DFT results

Cm AlGa3N4(010) [wurtzite (11-20)] on R-3 MnTiO3(01-12) was studied in r²SCAN+rVV10 with HSE06 band edges, where its valence offset (film less substrate) equals -0.31 eV and its conduction offset (film less substrate) equals 0.07 eV.

Within r²SCAN+rVV10 with HSE06 band edges, cubic ZnSe(110) on top of tetragonal CdSnP2(110) (remark: not checked against measurements) is found to have a valence offset (film less substrate) of -0.47 eV and a conduction offset (film less substrate) of 0.68 eV.